DFT results

| Formula | Symmetry | System | Method | Result |
|---|---|---|---|---|
| hexagonal AuCu₃ | No. 194 | Ag-for-Cu substitution, 1 out of 18 | DFT (r2SCAN) | average DOS within approximately ±0.4 eV of the Fermi level 0.310 states/eV per atom |
| (100) orthorhombic MnCo surface | No. 51 | film thickness 11.6 Å | hybrid DFT (HSE06) | computed bandgap 0.00 eV |
| monoclinic ordered CsI₁.₅Br₀.₅ | No. 8 | - | PET-OMAD-S (machine-learned potential) | Voigt–Reuss–Hill shear modulus 2.54 GPa; aggregate Young's modulus Y (VRH) 6.89 GPa; largest normal-mode wavenumber at the simulation cell's Brillouin-zone center 160.9 1/cm; Poisson's ratio (Voigt–Reuss–Hill average) 0.354; isotropic aggregate VP 1.702 km s⁻¹; speed of sound (shear waves, polycrystal) 0.810 km s⁻¹ |
| monoclinic ScIn₄GaN₆ | No. 8 | neutral In vacancy (site 1 of 4), supercell of 36 atoms | hybrid DFT (HSE06) | computed largest gap near EF 1.323 eV; computed HOMO-LUMO energy gap ΔEHL 1.323 eV; net magnetic moment of the simulation cell (spin only) 3 Bohr magnetons; maximum spin magnetic moment on a single atom 0.718 Bohr magnetons |